First-principles data

Formula; Space group; Case; Method; Remark; Result
cubic antiperovskite Ca3GeO; Pm-3m; +1.5% uniaxial strain along [001], other dimensions held; BEEF-vdW; without LO-TO splitting; highest Γ-point phonon frequency 317 cm^-1
Mn3FeAl4; P4/mmm; +1.5% biaxial strain in the (110) plane; HSE03; doubtful: it relaxed to a cell whose proportions differ from the given one's by over 8%; net spin moment 1.67 μ_B/atom
Ti2PdN; P63/mmc; -; mBEEF; -; formation energy -1.23 eV/atom
ScSb3Se6; R3m; -; GW (G0W0 from PBEsol); -; calculated energy gap 0.57 eV
Ag2InAlTe4; I-4; -; GGA-PBEsol; -; wavenumber of the lowest-lying optical phonon at the Brillouin zone centre (negative if imaginary) 30.98 cm^-1
K2BeGeTe4; I-4; +2% biaxial strain in the (001) plane; r2SCAN meta-GGA; without LO-TO splitting; highest Γ-point phonon frequency 420 cm^-1
Y3Au2Si; P4/mmm; -; GGA-PBEsol; -; volume per atom 22.0 Å^3/atom
Rb2Zn2OSe2; C2/m; -; r2SCAN meta-GGA; -; "average high-frequency dielectric constant 4.359; n_avg (long-wavelength limit, mean over directions) 2.088"
Zn2Cd2SSeTe2; Fmm2; -; TASK; -; calculated energy gap 1.84 eV
ZnHfO3; R-3; -; r2SCAN meta-GGA; -; volume per atom 11.5 Å^3/atom
Mg2La2Ag3AuGa2; C2; -; r2SCAN meta-GGA; -; formation energy -0.41 eV/atom
BeHg3Te3S; R3m; -; SOGGA; -; formation energy -0.17 eV/atom
KNaLi2Te2; P4mm; -; r2SCAN meta-GGA; -; directionally averaged hole effective mass (harmonic mean) 0.634 m_0
Ca2GaSbO6; I4/m; -; r2SCAN meta-GGA; -; m_e* 0.35 m_0
Zr2Ta3Ir; R-3m; -; MACE-MPA-0 (machine-learned potential); -; volume per atom 19.2 Å^3/atom
IrBiTe; P213; -; GGA-PBEsol; without LO-TO splitting; highest Γ-point phonon frequency 187 cm^-1
Mg3Zn4O7; R3m; -; SevenNet-l3i5 (machine-learned potential); -; volume per atom 12.3 Å^3/atom
La3YO; Pm-3m; -; r2SCAN meta-GGA; -; formation energy -1.24 eV/atom
Zr2PdN; P63/mmc; -; GGA-PBEsol; -; "DOS near E_F (about ±0.2 eV) 0.766 states/eV per atom; G_H 62.70 GPa; Young's modulus (Voigt–Reuss–Hill average) 168.2 GPa; stiffness matrix element C11 257.2 GPa; stiffness matrix element C12 131.5 GPa; stiffness matrix element C13 127.0 GPa"
Rb2TlI3; Immm; +1.5% biaxial strain in the (001) plane, other dimensions held; HSE06 hybrid DFT; without LO-TO splitting; highest Γ-point phonon frequency 71 cm^-1
In5AlAs6; P-4m2; on the lattice of In5AlP6; r2SCAN meta-GGA; -; "⟨d_NN⟩ 2.514 Å; mean distance d_avg of the 4 nearest atoms from the As site 2.527 Å"
La2PtAu; P4/mmm; -; HISS; -; volume per atom 25.9 Å^3/atom
VNi2Si2; P4/mbm; -; DFT-LDA; -; DOS near E_F (about ±0.2 eV) 0.783 states/eV per atom
NbSi4C5; P3m1; -; HSE06 hybrid DFT; -; volume per atom 11.1 Å^3/atom
TaZrB4; P6/mmm; -; GGA-PBEsol; -; "stiffness matrix element C33 474.2 GPa; stiffness matrix element C44 259.4 GPa; ν_VRH 0.178; polycrystalline P-wave velocity 8.050 km/s; aggregate shear-wave velocity V_S 5.040 km/s; Debye characteristic temperature from elastic data 779.7 K"
Cd3Mg3S2Se4; P3m1; -; HSE06 hybrid DFT; -; formation energy -1.11 eV/atom
ZnCuAl; Ama2; -; PET-MAD-S 1.6 (machine-learned potential); "doubtful: it relaxed to a cell whose proportions differ from the given one's by over 8%; without LO-TO splitting"; highest Γ-point phonon frequency 324 cm^-1
GeSi5C6; Pmm2; on the lattice of SnSi5C6; DD-PBE0; -; calculated minimum direct band gap 2.240 eV
Sc3In3AlN7; R3m; -; GGA-PBEsol; doubtful; c-axis κ_lat at 300 K 5.806 W/(m·K)
CaTiF6; Fm-3m; -; N12; -; calculated minimum direct band gap 4.638 eV
Mg2CdZnO4; I-42m; +2.4% biaxial strain in the (001) plane; MACE-MPA-0+D3(BJ) (machine-learned potential); -; "E_strained − E_unstrained 3.087 meV atom⁻¹; average in-plane normal stress (+ tensile, − compressive) 1.558 GPa"
InHfF5; Imm2; -; r2SCAN meta-GGA; -; calculated minimum direct band gap 4.104 eV